Compound; Space group; System; Functional; Result
Ta5Mo3; I4mm, No. 107; vanadium substituting for tantalum (site 1 of 4), site fraction 1/20; HSE06; mean density of states in a window of roughly ±0.4 eV centred on EF 0.739 states/eV per atom
Cu2VS4; P-42m; -; HSE06+D3(BJ); mean density of states in a window of roughly ±0.2 eV centred on EF 0.633 states/eV per atom
Ca2BiF; P21/c; -; r²SCAN; hole eff. mass (directional harmonic avg.) 0.333 m_0
Ag2CuSnTe4(100) surface; I-42m, No. 121; thickness t = 6.1 Å; HSE06; work function φ 5.35 eV